DFT results

Calculations on Bi2CrO6 (Aea2, no. 41) with DFT-r2SCAN yield a mean Bader charge (Bi) of 2.04 e, a mean Bader charge (Cr) of 2.20 e and a mean Bader charge (O) of -1.05 e.
With DFT-r2SCAN, we obtain for CuAgZn6 (P-6m2, no. 187) a formation energy of -0.05 eV per atom.
With DFT-r2SCAN, we obtain for FeCoAlSi (F-43m, no. 216) a bulk modulus of 215 GPa.
With DFT-r2SCAN, we obtain for SrPt4Ge2 (P42/mnm, no. 136) a states at the Fermi level of 0.41 per eV per atom.
With r2SCAN+rVV10, we obtain for Cd(NH2)I (Pmma) an electron mass within layers of 0.29 m_e, an electron density of states mass of 0.30 m_e, an effective density of conduction states at 300 K of 4.1e+18 per cm³, a distance to the next conduction band of 1.61 eV, a hole mass of 0.76 m_e and a hole mass within layers of 0.54 m_e.
With DFT-r2SCAN, we obtain for Nb2RuPd6 (C2/m) a unscreened plasma energy of free electrons of 3.47 eV, a least unscreened plasma energy over polarisations of 3.21 eV, a lowest plasmon of 9.50 eV, a sunlight absorbed by an opaque piece of 36 %, a daylight through a 10 nm film of 13 % and a width of hyperbolic range of 0.00 eV.
Calculations on D022-MgAl3 with DFT-r2SCAN yield a bulk modulus of 74 GPa.
Calculations on Cu2InGa3 (P-4m2, no. 115) with DFT-r2SCAN yield a reflectance (450 nm) of 81 %, a reflectance (550 nm) of 74 %, a reflectance (633 nm) of 64 % and a reflectance (650 nm) of 62 %.
With DFT-r2SCAN, we obtain for Ca3Ni6SiB2 (R-3m, no. 166) a unscreened plasma energy of free electrons of 2.98 eV, a least unscreened plasma energy over polarisations of 2.31 eV, a lowest plasmon of 13.60 eV, a plasmonic quality −ε1/ε2 at 633 nm of 0.41, a sunlight absorbed by an opaque piece of 42 % and a daylight through a 10 nm film of 36 %.
Calculations on Co5In (Cmmm, no. 65) with r2SCAN + SOC yield a magnetic anisotropy constant of 0.56 MJ/m³, a magnetic anisotropy energy of 0.052 meV per magnetic atom, a magnetic anisotropy field of 0.97 T, a magnetic hardness parameter of 0.58, a bound on the energy product of 416 kJ/m³ and a spin magnetisation of 1.45 T.
Calculations on NiCu3 (Imm2, no. 44) with DFT-r2SCAN yield a shear modulus of 61.4 GPa, a Young's modulus of 165 GPa, a Poisson ratio of 0.35, a density of 9.29 g/cm³, a hydrostatic bulk modulus of 179 GPa and a universal anisotropy index of 0.41.
Calculations on ZrF4 (C2/c) with DFT-r2SCAN yield a hole mass (at 5° from [10−1]) of 3.5 m_e, a hole mass (along b) of 8.4 m_e and a hole mass (at 24° from [101]) of 15 m_e.